- RuAl (space group Pm-3m), Pd migration by the vacancy mechanism, starting from Pd on Al's site and a vacancy of Al, whose lowest pair has Pd moved to Ru's site: DFT (r2SCAN) (remark: a structure wasn't relaxed in its final electronic state) Bader charge of Pd (at the transition state) -1.30 e, magnetic moment of Pd (at the transition state) 0 μB, relaxation volume (at the transition state) 4.6 Å³, shortest Pd-Al distance (at the transition state) 2.56 Å, shortest Pd-Ru distance (at the transition state) 2.62 Å
- Pd_Ti in a-TiB₂, site-averaged: DFT (r2SCAN) (remark: a learned potential made the glass) Bader charge of Pd -0.33 e, Bader volume of Pd 15.8 Å³, magnetic moment of Pd 0 μB, distance from Pd to its nearest atom 2.21 Å
- Pd_W in a-Ru₄₆W₂₈N₂₆, site-averaged: DFT (r2SCAN) (remark: a learned potential made the glass) Bader charge of Pd -0.04 e, Bader volume of Pd 15.2 Å³, magnetic moment of Pd 0 μB, distance from Pd to its nearest atom 2.20 Å
- WSi2 (space group I4/mmm), Pd on Si's site: DFT (r2SCAN) Bader charge of Pd -0.79 e, magnetic moment of Pd 0 μB, relaxation volume 5.4 Å³, shortest Pd-Si distance 2.51 Å, shortest Pd-W distance 2.70 Å